Within HISS, C on O's site with added H near the interface of amorphous Al2O3 on amorphous InGaZn4O7 (0.3 Å into the amorphous Al2O3 from interface 1) (remark: one site in one model; not checked against measurements) is found to have a dissociation energy for release of a free H atom, defect charge q = +1 in both initial and final states of 3.18 eV, a dissociation energy for release of a free H atom, defect charge q = 0 in both initial and final states of 2.46 eV and a dissociation energy for release of a free H atom, defect charge q = -1 in both initial and final states of 3.87 eV.
a V_As–H pair near the Al2O3/In0.5Ga0.5As(001) heterointerface, cation-terminated substrate (4.9 Å into the In0.5Ga0.5As from interface 1, its upper cation-terminated (001) face against Al2O3) was studied in HISS (remark: one site in one model; includes a wider rearrangement of the stack; not checked against measurements), where its dissociation energy for release of a free H atom, defect charge q = +1 in both initial and final states equals 2.15 eV, its dissociation energy for release of a free H atom, defect charge q = 0 in both initial and final states equals 2.91 eV, its energy released on binding a free H atom when E_F lies at the top of the In0.5Ga0.5As valence band equals 2.89 eV, its binding energy relative to an isolated H atom with the Fermi level at midgap of In0.5Ga0.5As (positive = bound) equals 2.47 eV and its binding energy relative to an isolated H atom with the Fermi level at the conduction band minimum of In0.5Ga0.5As (positive = bound) equals 2.68 eV.
an O vacancy with added H near the interface of monoclinic HfO2(001) on amorphous SiO2 (0.8 Å into the monoclinic HfO2 from interface 2) was studied in hybrid DFT (HSE06) (remark: one site in one model; the defect moves or rebonds away from this site; the passivant doesn't stay bonded at the defect; includes a wider rearrangement of the stack; its depth differs with its charge; not checked against measurements), where its binding energy (positive if bound) relative to a free H atom (Fermi level at the VBM of monoclinic HfO2) equals 5.22 eV and its binding energy (positive if bound) relative to a free H atom (Fermi level at mid-gap of monoclinic HfO2) equals 2.38 eV.
Within hybrid DFT (HSE06), W on Ga's site with added H near the interface of amorphous HfO2 on amorphous InGaZnO4 (1.4 Å into the amorphous InGaZnO4 from interface 1) (remark: one site in one model; not checked against measurements) is found to have a dissociation energy for release of a free H atom, defect charge q = +1 in both initial and final states of 3.20 eV and a dissociation energy for release of a free H atom, defect charge q = 0 in both initial and final states of 3.11 eV.
O-site C with added H close to the a-SiO2/a-InGaZnO4 interface (in the amorphous SiO2, 1.2 Å away from interface 1) was studied in DFT (r2SCAN) (remark: one site in one model; its depth differs with its charge; not checked against measurements), where its dissociation energy for release of a free H atom, defect charge q = +1 in both initial and final states equals 4.19 eV.
Al-site La with added H close to the a-Al2O3/a-InGaZnO4 interface (in the amorphous Al2O3, 1.1 Å away from interface 1) was studied in hybrid DFT (HSE06) (remark: one site in one model; includes a wider rearrangement of the stack; not checked against measurements), where its H binding energy with E_F at the valence band edge of a-InGaZnO4 (free-atom reference, positive = bound) equals 5.68 eV, its detachment energy of hydrogen as a free atom when the Fermi level lies at midgap of amorphous InGaZnO4 equals 4.37 eV and its binding energy of H relative to a free H atom (positive if bound), Fermi level at the CBM of amorphous InGaZnO4 equals 3.06 eV.
Within DFT (r2SCAN), P on Si's site with added H near the interface of nitrided SiO2 on the polar faces of 4H-SiC (depth 5.8 Å into 4H-SiC measured from interface 1, the (0001) Si face of 4H-SiC facing nitrided SiO2) (remark: one site in one model; the passivant doesn't stay bonded at the defect; not checked against measurements) is found to have a H binding energy E_B w.r.t. the free atom in the p-type limit (E_F at the VBM of 4H-SiC, positive means bound) of 0.95 eV.